Computed values

MnFeAl2 in P4/mmm; GGA-PBEsol; longitudinal speed of sound in a polycrystal 7.358 km/s; transverse speed of sound in a polycrystal 4.302 km/s; elastic Debye temperature 620.1 K